crystal & system & theory & remark & result \\
\hline
monoclinic HfO$_{2}$ & Sc at the Hf position (Sc$_\text{Hf}$), charge 0, spin 1/2, about C1 symmetry, nucleus: Hf with 7 O at 2.04 to 2.23 Å, 2.23 Å from the atom with the most spin & DD-PBE0 on HSE06 geometries & a lower, rearranged state exists; the isotropic part lacks core polarization & isotropic ¹⁷⁷Hf hyperfine coupling a -14.1 MHz; axial ¹⁷⁷Hf hyperfine coupling b (A∥ = a + 2b) -0.65 MHz \\
amorphous mixed oxide of indium, gallium and zinc in the atomic proportions 1:2:1 & O atom (bonded to 1 In, 2 Ga and 1 Zn; 3.19 Å from the defect) at an O vacancy holding one H (charge -1; as H on metal; the missing O was bonded to 1 In, 2 Ga and 1 Zn; nearest metals Ga at 1.8 Å, In at 2.0 Å, In at 2.2 Å, Zn at 2.5 Å and In at 3.2 Å) & DFT-r2SCAN & not checked against measurements; a learned potential made the glass; the structure isn't a minimum in HSE06; metals trap two of the electrons, and in HSE06 such forms are almost never as stable as charge +1; without the cell's charged background, about 0.2 eV higher per unit of positive charge; with the core hole its sign may differ & initial-state O 1s binding-energy shift (relative to its element's mean in the defect-free film) 0.26 eV; initial-state O 1s binding-energy shift (relative to the same atom without the defect) 0.04 eV \\